Calculated properties

- ZnBeSe<sub>2</sub> [No. 156], -4.5% uniaxial strain along [0001]: r2SCAN meta-GGA orientation-averaged phonon thermal conductivity at 300 K 23.36 W/mK, lattice thermal conductivity perpendicular to the c axis at 300 K 25.55 W/mK, c-axis lattice thermal conductivity at 300 K 18.99 W/mK, κ<sub>l</sub>,avg (300 K, no isotope scattering) 25.43 W/mK
- ordered Ta<sub>0.5</sub>Nb<sub>0.5</sub>PtAu<sub>4</sub> [No. 12]: r2SCAN meta-GGA atomic volume 17 Å³/atom
- ordered Mg<sub>0.4</sub>Zn<sub>0.6</sub>O [No. 119]: DFT (PBEsol) bulk modulus 135 GPa
- Ru2Al7 [P-31m]: DFT (PBEsol) (remark: doubtful) e-ph resistivity at 300 K (I ∥ ab) 30.41 uOhm cm, electron-phonon coupling constant λ 0.791
- ZrMoN [P4/nmm], +0.5% uniaxial strain along [110]: PET-OMat-S (machine-learned potential) E<sub>strain</sub> 0.432 meV per atom, longitudinal stress in uniaxial tension (+) or compression (−) 1.990 GPa
- Nb2O3 [C2/c]: SCAN+rVV10 atomic volume 11 Å³/atom
- Ag<sub>4</sub>Nb [No. 87], on the lattice of NbPd4: optB86b-vdW electronic density of states near the Fermi level (within about 0.2 eV) 0.988 states/eV per atom
- NaAgGa2Te4 [I-4], -2.25% biaxial strain in the (001) plane: HSE06 hybrid DFT (remark: without LO-TO splitting) highest Γ-point phonon frequency 207 cm-1
- FeN4 [P-1], -1% biaxial strain in the (001) plane: r2SCAN meta-GGA magnetization M 0.0 μB/atom
- chalcopyrite CuBSe<sub>2</sub> [No. 122], -4.5% biaxial strain in the (100) plane, other dimensions held: HSE06 hybrid DFT average nearest-neighbor distance ⟨d<sub>NN</sub>⟩ 2.097 Å, minimum first-shell distance around Se 2.016 Å, longest center-to-vertex distance in the Se coordination polyhedron 2.029 Å
- GaTa<sub>3</sub> [No. 123]: PET-OMAD-S (machine-learned potential) lowest Γ-point phonon frequency excluding acoustic modes (imaginary reported as negative) 115.8 cm-1
- TiHf<sub>2</sub>S<sub>6</sub> [No. 164]: rVV10 ΔH<sub>f</sub> -1.6 eV atom⁻¹
- NaGaO<sub>2</sub> (sodium gallate) [No. 166], +1% biaxial strain in the (0001) plane: DFT (PBEsol) ε(0) 11
- Y2In2BN5 [R-3m]: HSE06 hybrid DFT (remark: without LO-TO splitting) highest Γ-point phonon frequency 723 cm-1
- CoAl4 [I4/mmm]: WC calculated band gap 0.0 eV
- LaAsO4 [I41/amd]: DFT (PBEsol) atomic volume 15 Å³/atom
- KGaSnS4 [I-4]: DFT-LDA ΔH<sub>f</sub> -0.8 eV atom⁻¹
- GaCuPt<sub>2</sub> [No. 69]: HSE06 hybrid DFT atomic volume 14 Å³/atom
- ordered In<sub>1.5</sub>Al<sub>0.5</sub>NAs [No. 8], on the lattice of Ga3AlN2As2: DFT (PBEsol) electronic density of states near the Fermi level (within about 0.2 eV) 0.282 states/eV per atom
- V2CO [P4/mmm]: MACE-MPA-0 (machine-learned potential) (remark: not the ground state) lowest Γ-point phonon frequency excluding acoustic modes (imaginary reported as negative) -250.1 cm-1
- Na2YScSe4 [P2/m]: HSE06 hybrid DFT (remark: doubtful) electron band mass 0.58 m₀
- Sn<sub>5</sub>SiO<sub>12</sub> [No. 8]: r2SCAN meta-GGA (remark: doubtful: the cell and its end members may not have kept one structure) mixing energy relative to SiO<sub>2</sub> and SnO<sub>2</sub> in the Ibam structure 55.08 meV per atom
- CaBa<sub>2</sub>Se<sub>3</sub> [No. 164]: DFT (PBEsol) ΔH<sub>f</sub> -2.0 eV atom⁻¹
- MgIn2GeN4 [I-42m]: DFT (PBEsol) calculated minimum direct band gap 0.851 eV